Computed values

[hybrid DFT (HSE06)] Sc₃Hf₃MnTeSe (P-6), NSP calculation: theoretical Eg = 0.00 eV
[hybrid DFT (HSE06)] Cu₂HgSiS₄ (I-42m): theoretical Eg = 1.67 eV
[OFR2] YCo₂P₂ (P4/nmm): magnetization M = 0.12 μB per atom
[DFT-PBEsol] O3-sodium cobalt oxide, under uniaxial strain of -0.5% in the [1-100] direction (remark: doubtful): average ε∞ = 8.135, mean long-wavelength refractive index = 2.852
[HSE06+D3] C14H24Sn2 (C2/m): theoretical Eg = 5.72 eV
[HSE12s] Ba₂N₆IBr (Pm): theoretical Eg = 4.59 eV
[DFT-PBEsol] ZnSnP₂ (zinc tin diphosphide) (Aem2): volume per atom = 22.4 A^3/atom
[r²SCAN+D3(BJ)] Sb₄S₂Se₃Te (Pm): formation energy from the elements = -0.22 eV atom⁻¹